DFT results

- Cu4Al (P213), +3% biaxial strain in the (001) plane: GGA-PBEsol calculated band gap 0.00 eV
- SrY₄Se₅ (R3̄m), +2.25% shear strain between [0001] and [1-100]: MVS calculated band gap 0.00 eV
- AgCuIn2S4 (P1): r²SCAN calculated band gap 0.00 eV
- manganese triiodide (P6₃/mcm): SCAN calculated band gap 0.00 eV
- orthorhombic LiVPO₅: GGA-PBEsol (remark: doubtful: the gap is so narrow that the bands may be crossed or inverted) calculated band gap 0.08 eV
- BaAs₃ (P2₁/c), on the lattice of BaP3: revPBE0 calculated band gap 2.02 eV
- MgHgSn₂P₄ (I4̄): HSE calculated band gap 1.36 eV
- Cd₅ZnSe₅Te (Pmm2): DFT-LDA calculated band gap 0.18 eV
- cubic germanium telluride (Fm3̄m), at 2 GPa: HSE (remark: doubtful) calculated band gap 0.31 eV [measured: GeTe (R3m) at ambient pressure: optical gap 0.8 eV (crystalline, approximate absorption edge, probably Burstein-shifted above the true gap)]
- molybdenum ditelluride, free-standing 2D crystal, +3.2% biaxial strain in its plane: AM05 calculated band gap 0.00 eV
- PdPtGe (P6₃mc), +2.4% biaxial strain in the (0001) plane, other dimensions held: TM calculated band gap 0.00 eV
- W (Fm-3m): GW (G0W0@PBEsol) calculated band gap 0.00 eV [measured: W (Im-3m): band gap 0 eV (a metal, no gap)]
- chalcopyrite cadmium silicon arsenide, -2% uniaxial strain along [001]: GGA-PBEsol calculated band gap 0.58 eV [measured: unstrained CdSiAs2 (chalcopyrite, I-42d): band gap 1.55 eV (298 K, direct)]
- C₂₂H₁₀Cl₄N₂ (P1̄), at 4 GPa: DD-RSH-CAM calculated band gap 2.67 eV
- TiPdCuIn (F-43m): HSE calculated band gap 0.00 eV
- InScAl₂N₄ (I4̄m2), on the lattice of YScAl2N4: r²SCAN calculated band gap 2.11 eV
- Zn₄SSe₃ (Pc): HSE calculated band gap 2.54 eV
- YScSb (I4/mmm): r2SCAN+SOC calculated band gap 0.00 eV
- rock-salt ZnTe (Fm-3m): GW (G0W0@PBEsol) calculated band gap 0.00 eV [measured: ZnTe (F-43m): band gap 2.3 eV (300 K)]
- Hf8NiPd (P4/mmm), -1% uniaxial strain along [110]: r²SCAN calculated band gap 0.00 eV
- RbNaIrF₆ (P312): HISS calculated band gap 3.35 eV
- CdHg₂Zn₂S₅ (R3m), at 2 GPa: HSE calculated band gap 1.31 eV
- Rb₂FeF₅ (P4/mmm), +3% uniaxial strain along [001]: DD-r2SCANH calculated band gap 9.24 eV
- Ba₃Be₃As₂PH₃ (R3), +2.4% biaxial strain in the (10-10) plane: LC-ωPBE calculated band gap 6.31 eV